r2SCAN+SOC run on Rb₂MgCdF₆ (rubidium magnesium cadmium fluoride) in Fm3̄m, No. 225, biaxial ε_∥ = +1.5%, (001) plane finished: computed E_g = 5.91 eV
vdW-DF3-opt1 run on CsKMg₄Rb₂Sb₄ in I4mm, No. 107 finished: formation energy per atom = -0.65 eV per atom